According to PBE+D3(BJ), Sb2Sc2Se3Te3 (Pm, no. 6) has a Sc-site bond distance averaged over the first neighbor shell of 2.833 angstrom.
According to LDA, PtSc4Zn (C2/m, no. 12) has a Sc-site bond distance averaged over the first neighbor shell of 3.133 angstrom.
At the rVV10 level, Sc4SeTe5 (Cm, no. 8) shows a Sc-site bond distance averaged over the first neighbor shell of 2.916 angstrom.
According to GGA-PBE, AlGaO6Sc2 (Cm, no. 8) has a Sc-site bond distance averaged over the first neighbor shell of 2.110 angstrom.
At the r²SCAN level, AsN3Sc4 (Cm, no. 8) shows a Sc-site bond distance averaged over the first neighbor shell of 2.204 angstrom.